DFT results

When a Zn atom (bonded to 4 O; 1.61 Å from the defect) at an O vacancy (charge +2; the missing O was bonded to 1 In, 1 Ga and 2 Zn; nearest metals Zn at 1.6 Å, In at 2.3 Å, Zn at 2.3 Å, Ga at 2.7 Å and In at 3.4 Å) in a-InGaZnO4 (cooling rate 270 K/ps) is calculated with DFT-r2SCAN (remark: not checked against measurements; a learned potential made the glass; without the cell's charged background, about 0.2 eV higher per unit of positive charge; with the core hole its sign may differ), the Zn 1s binding energy shift without final-state effects, relative to the Zn average in the defect-free film is 0.04 eV and the Zn 1s binding energy shift in the initial-state approximation, relative to the same atom without the defect is -0.17 eV.

When dissociative electron attachment to gas-phase SiH(NH2)3 yielding H⁻ and Si(NH2)3 is calculated with CCSD(T)//ωB97X-D3(BJ) (remark: not checked against measurements), the thermodynamic energy threshold E_thr at 0 K is 3.36 eV.

When t-HfO2 (space group P42/nmc) with 50% Zr placed in adjacent cation planes in turn, the planes perpendicular to c of the polar phase (σ = 0, Hf16Zr16O64 supercell) is calculated with DFT-r2SCAN (remark: not checked against measurements), the mean optical dielectric constant is 4.91.

When the gas-phase reaction AsH2(NHMe) → AsH2 + NHMe is calculated with PBE0-D3(BJ) (remark: not checked against measurements), the reaction enthalpy for bond cleavage at 298 K is 240.4 kJ mol⁻¹ and the entropy change of the reaction at 298 K and 1 bar is 166 J/(mol K).

We ran transition-state theory on HSE06-D3(BJ)//r2SCAN+rVV10 on the reaction Ga(CH3)3(g) + NH2* → NH(Ga(CH3)2)* + CH4(g) (exchange with a surface group; the two bonds swap partners) at a surface Al atom on otherwise H-terminated AlN(0001) (θ_H = 0.75 ML, neighbouring Al site occupied by H, cell area 1.00 nm²) (remark: not checked against measurements; a lower path may exist; the surface rearranged as it relaxed) and found that its log10(rate/s⁻¹) per free site from the gas at 1 Torr, 1100 °C is -2.7, its log10(rate/s⁻¹) per free site from the gas at 1 Torr, 1350 °C is -2.1, its log10(rate/s⁻¹) per free site from the gas at 1 Torr, 1600 °C is -1.7, its log10[k(1100 °C)/s⁻¹], starting from the adsorbed state is 7.0, its log10[k(1350 °C)/s⁻¹], starting from the adsorbed state is 7.8 and its log10[k(1600 °C)/s⁻¹], starting from the adsorbed state is 8.4.

When Nb4V2Si5 [Ibam] (relaxed using the r2SCAN functional, c the shortest axis and b the longest) is calculated with PBEsol + Boltzmann transport with a constant mean free path (remark: the same calculation in r2SCAN missed its lab check; a component's sign depends on the scattering that is assumed), the ordinary RH (B ∥ a, B → 0, 295 K) is -3.27 ×10⁻¹⁰ m³/C, the ordinary Hall coefficient R0 at 295 K in a weak field parallel to b (negative for electron-like carriers) is -2.05 ×10⁻¹⁰ m³/C, the low-field ordinary Hall coeff. (295 K, B ∥ c, n-type negative) is -1.56 ×10⁻¹⁰ m³/C and the orientation-averaged normal Hall coefficient at 295 K (low field, negative for n-type conduction) is -2.29 ×10⁻¹⁰ m³/C.

We ran r2SCAN ΔSCF on a nearest-neighbor C_{Ge}–Al_{Ge} pair in germanium (at the measured lattice, charge -1, atom: Al with 1 C at 2.06 Å and 3 Ge at 2.50 to 2.51 Å, part of the defect) (remark: such values missed their lab check, which had only other elements; one k-point can split like atoms by about 0.3 eV) and found that its Al 2p XPS chemical shift vs. Al on the Ge site (q = -1) is 0.55 eV, its Al 2p BE shift due to initial-state effects, relative to the Al-on-Ge defect at q = -1 is 0.46 eV and its final-state component of the Al 2p CLS (vs. Al_Ge with q = -1) is 0.09 eV.

When the reactant complex of the gas-phase oxidative addition Ru(PhEt) + H2O → RuH(PhEt)(OH) (triplet; PhEt: ethylbenzene) is calculated with ωB97X-D3(BJ) (ωB97X-V for some structures), the entropy minus the summed entropies of the isolated reactants, all at 1 bar and 298 K is -123.5 J/(mol K).

We ran r2SCAN-D4//ωB97X-D3(BJ) on the PbF2 + O channel of gas-phase PbOF2 dissociation (remark: not checked against measurements) and found that its bond strength (BDE, 0 K) is 0.71 eV.

When the (21-34) twin grain boundary in WC-structure MoP is calculated with DFT-r2SCAN (remark: not checked against measurements), the ideal work of separation is 2.82 J/m^2.

We ran transition-state theory on optB88-vdW//r2SCAN+rVV10 on tetrakis(tert-butoxo)hafnium adsorbed on a full inhibitor layer of butylphosphonic acid (bound by BuPO3H2 → PC4H10O3* + ½ H2; 5.4 per nm²), less one molecule per cell, on W(110) (clean surface) (10 Pa gas pressure, 1.48 nm² cell) (remark: not checked against measurements; the reference layer relaxed to a lower form; with estimated vibrations) and found that its log10(θ) at adsorption-desorption equilibrium for the intact molecule, 250 °C, reactions ignored is -6.9.

We ran DFT-r2SCAN on a nearest-neighbor Vac_{N}–P_{Si} pair in beta-trisilicon tetranitride [P6_3/m] (net charge +2, at the N lattice position having 3 Si atoms 1.73 to 1.74 Å away) (remark: such values missed their lab check) and found that its ΔEB(N 1s) w.r.t. perfect bulk (initial-state approx., 1 atom, 2.1 Å from defect center) is 1.73 eV, its initial-state N 1s ΔBE referenced to the defect-free host (1 atom, distance to defect center 2.2 Å, algebraic minimum over 2 nonequivalent sites at that distance) is 1.69 eV, its initial-state N 1s core-level shift (CLS, binding-energy scale) from pristine bulk for one atom in the shell 2.2 Å from the defect center, higher in value of the shell's 2 site classes is 1.75 eV, its initial-state N 1s core-level binding-energy shift relative to the perfect crystal, averaged over 2 atoms 2.9 Å from the defect center is 1.23 eV, its ΔEB(N 1s) w.r.t. perfect bulk (initial-state approx., 1 atom, 3.0 Å from defect center) is 1.15 eV and its ΔEB(N 1s) w.r.t. perfect bulk (initial-state approx., 1 atom, 3.4 Å from defect center) is 1.24 eV.

We ran RPBE on silicon on Co sites in the B20 CoSi(001) / Ti-terminated TiN(111) coincidence interface (antisite coverage of 1 per 1.15 nm², lattice matching 6:15 (surface cells), θ = 0°, ε(TiN) = 1.5%, -2.4%) (remark: the same calculation in r2SCAN missed its lab check; an idealized interface, with no sites tried inside the TiN; the interface was relaxed in a higher electronic state; the conductor would break within itself first) and found that its work-of-separation change per antisite atom, Rice–Wang, CoSi fracture surface (embrittling if negative) is -0.48 eV.

We ran HSE06+rVV10 on r2SCAN+rVV10 geometries on single Ni atom on freestanding pristine monolayer 1T-HfS2 (remark: not checked against measurements) and found that its penetration barrier through the sheet from the landing site is 2.63 eV.

We ran B2GP-PLYP-D3(BJ)//ωB97X-D3(BJ) on the gas-phase ion-pair formation e⁻ + GaMe2(O2CH) → GaMe2⁺ + O2CH⁻ + e⁻ (remark: not checked against measurements) and found that its thermodynamic energy threshold E_thr at 0 K is 7.52 eV.

We ran HSE06 on r2SCAN+rVV10 geometries on non-polar orthorhombic (Pbcn) HfO2 with uncompensated vacancies on 6.25% of the O sites (σ = 0, Hf32O60 supercell) (remark: not checked against measurements) and found that its highest occupied level relative to that of the polar Pca2_1 phase, aligned at the anions is 0.15 eV and its ΔE_CBM vs polar Pca21 phase (anion alignment) is -0.16 eV.

When an In atom (bonded to 6 O at 2.09 to 2.32 Å) in amorphous indium zinc oxide with an atomic In:Zn ratio of 1:1 (no defects, quench #4) is calculated with HSE06 on r2SCAN geometries (remark: such values missed their lab check, which had only other elements; a learned potential made the glass), the C_Q (e²qQ/h) of ¹¹⁵In is -135 MHz.

When thermal ALD of Rh on Rh(111) using RhCl3 and B2H6 (doses: 10 Pa for 2 s then 100 Pa for 10 s, with 5 s purges) is calculated with a mean-field microkinetic model on rev-vdW-DF2 (worse than guessing on published processes) (remark: this model missed its lab check; saturation is unsure, as dense layers rebuild the surface; self-limited growth, with solid Rh5B4 favoured; growth may be false, as a reactant would probably just condense; the cycles swing, perhaps falsely, and their mean is taken), the net areal density of Rh atoms added per cycle at 100 °C is 1.9 atoms/nm².

When a C atom (bonded to H, O and 2 C) of intact adsorbed AlMe2(OiPr) on (111)-oriented CoSi2 with a bare surface ending in the atomic planes Si, Co, Si (adsorbate coverage of 0.91 per nm²) is calculated with r2SCAN on r2SCAN+rVV10 geometries (remark: at best metastable, as a reacted form is lower), the Q_Bader of C (ground state) is 0.40 e, the C Bader charge (core-hole state, incl. hole charge) is -0.65 e and the core-hole-induced increase in the adsorbate's Bader electron count (overestimates CT) is 0.43.

We ran LC-ωPBE-D3(BJ)/SMD//B3LYP-D4 with no outer waters and a literature proton hydration energy on the aqueous equilibrium [Ce(H2O)9]⁴⁺ ⇌ [Ce(OH)(H2O)7]³⁺ + H2O + H⁺ (remark: the same calculation in ωB97M-V/SMD missed its lab check; the method's mean absolute error on like measurements is 4.1 log units) and found that its pK_a at 25 °C is -12.0.

We ran HSE06 on r2SCAN geometries on an O atom (bonded to 2 In and 1 Zn at 1.90 to 2.06 Å) in a-InGaZnO (In:Ga:Zn = 3:1:2) (no defects, quench #3) (remark: such values missed their lab check; a learned potential made the glass) and found that its C_Q (e²qQ/h) of ¹⁷O is 6.17 MHz.

We ran DFT-r2SCAN on an O_{i} center in ZrAl [Cmcm] (remark: not checked against measurements) and found that its ΔEf relative to the most stable O site (Zr-rich limit set by E_f = 0 for a native defect) is 0.00 eV, its ΔEf relative to the most stable O site (Al-rich limit set by E_f = 0 for a native defect) is 0.00 eV and its formation energy above that of the most favorable O site, for chemical potentials at the middle of their allowed range is 0.00 eV.

We ran B2GP-PLYP-D3(BJ)//ωB97X-D3(BJ) on gaseous Rh(OH)2 (name: dihydroxorhodium) (remark: not checked against measurements; a ground state's spin is unsure) and found that its adiabatic ionisation potential (AIP) is 9.01 eV.

When an O atom (bonded to 2 Ga and 1 Zn; 3.35 Å from the defect) at an O vacancy (charge +2; the missing O was bonded to 1 Ga and 3 Zn; nearest metals Ga at 1.8 Å, Zn at 2.0 Å, Zn at 2.2 Å, Zn at 2.7 Å and In at 3.6 Å) in a-InGaZnO (In:Ga:Zn = 2:1:2) is calculated with LAK on r2SCAN geometries (remark: such values missed their lab check; a learned potential made the glass), the C_Q (e²qQ/h) of ¹⁷O is -2.02 MHz.

We ran r2SCAN on HSE06 geometries on a Fe_{Al} center in corundum (aluminium oxide) (charge +1, spin 1, about C1 symmetry, nucleus: O with 1 Fe at 1.87 Å and 3 Al at 1.88 to 2.03 Å, 1.87 Å from the atom with the most spin, the higher in isotropic coupling's size of 2 such) (remark: in a test radical the isotropic part was over 25% off the all-electron value) and found that its isotropic hyperfine parameter a for ¹⁷O is -3.10 MHz and its b(¹⁷O) in A∥ = a + 2b is -5.67 MHz.

We ran PBEsol on r2SCAN+rVV10 geometries on a vacuum-separated Hf0.5Zr0.5O2 (011) slab containing 8 cation planes and constructed from the non-centrosymmetric orthorhombic structure (space group Pca2_1) (polar c axis, alternating Hf/Zr planes, F⁻ and H⁺ added to the positive and negative faces respectively, 1 of each per 37 Å² surface cell) (remark: not checked against measurements) and found that its γ_surf (mean of both faces, relative to the crystal and free HF at 0 K) is 0.97 J/m^2, its energy with respect to the bulk monoclinic (P21/c) phase and isolated HF at 0 K is 338.0 meV per cation and its energy of the parent bulk crystal relative to the bulk monoclinic (P21/c) phase is 55.2 meV per cation.

We ran DFT-r2SCAN on F-43m SiGe containing 2.2×10²⁰ cm⁻³ of Bi_Si defects (0.926% of Si sites) (neutral dopants arranged periodically in an ordered alloy, fixed undoped r2SCAN cell, without spin-orbit interaction) (remark: not checked against measurements) and found that its EV(doped) − EV(undoped) with the host cores aligned is -0.010 eV, its unfolded weight at the valence band edge Ev is 99 %, its fraction of the valence band edge state on bismuth is 0.7 %, its EC(doped) − EC(undoped) with the host cores aligned is -0.027 eV, its remaining spectral weight at the bottom of the conduction band is 97 % and its Bi contribution to the conduction band minimum is 2.1 %.

When the reaction Zr(CH3)Cp2* → Zr(CH3)(Cp)* + (Cp)* on Si-terminated ZrSi2(021) (axes c < a < b) is calculated with harmonic transition-state theory on optB88-vdW//rev-vdW-DF2 (remark: the same calculation in rev-vdW-DF2 missed its lab check on barriers; DFT didn't follow the whole path; further bonds break past the saddle), the 200 °C forward rate constant, log10(k/s⁻¹) is 5.7, the 300 °C forward rate constant, log10(k/s⁻¹) is 7.1, the 400 °C forward rate constant, log10(k/s⁻¹) is 8.1 and the base-10 logarithm of the per-site reverse rate constant in s⁻¹ at 300 °C and unit coverages is 4.6.

We ran transition-state theory on r2SCAN+rVV10 on the reaction O-H* + Ru(EtCp)2 → O-Ru(EtCp)* + EtCpH (Ru(EtCp)2 = bis(ethylcyclopentadienyl)ruthenium) at a full inhibitor layer of hexamethyldisilazane (bound by SiMe3(NHSiMe3) + H* → SiC3H9* + SiC3H11N; 0.7 per nm²) on methylated amorphous SiO2 (a model of SiOCH), with 2.8 Si-CH3 and 1.4 OH per nm² (1.45 nm² cell, gas at 10 Pa) (remark: not checked against measurements; one patch of a glass that a learned potential made; the slab may have a lower form; with estimated vibrations) and found that its log10 k in s⁻¹ for the product desorption step at 250 °C is 4.9 and its log10 of the reactive sticking probability at 250 °C is -24.0.

When TiO2 in the rutile structure ((100) film strained 25% of the way to the lattice of RuO2, space group Pnnm, the ideal rutile cell's axes) is calculated with PBEsol on r2SCAN+rVV10 geometries (remark: this method missed its lab check; its symmetry isn't settled), the a-axis high-frequency permittivity ε∞ is 7.54, the relative permittivity at optical frequencies for E ∥ b is 7.52 and the c-axis electronic dielectric constant is 8.88.

When Mo(CO)6 adsorbed on a full inhibitor layer of benzenethiol (bound by PhSH → C6H5* + S* + ½ H2; 2.0 per nm²), less one molecule per cell, on Mo(110) (clean surface) (10 Pa gas pressure, 1.54 nm² cell) is calculated with transition-state theory on optB88-vdW//r2SCAN+rVV10 (remark: not checked against measurements; the adsorbed molecule has taken so much charge that it has all but reacted; with estimated vibrations), the log10(θ) at adsorption-desorption equilibrium for the intact molecule, 250 °C, reactions ignored is 0.0.

When an isolated pair of neutral In and Lu atoms (lowest electronic state found, spin-unrestricted) is calculated with scalar-relativistic r2SCAN, the total spin squared ⟨S²⟩ at an interatomic distance of 0.9 Å is 6.02, the total spin squared ⟨S²⟩ at an interatomic distance of 1 Å is 6.02, the total spin squared ⟨S²⟩ at an interatomic distance of 1.1 Å is 6.01, the total spin squared ⟨S²⟩ at an interatomic distance of 1.2 Å is 6.01, the total spin squared ⟨S²⟩ at an interatomic distance of 1.3 Å is 6.01 and the total spin squared ⟨S²⟩ at an interatomic distance of 1.4 Å is 6.01.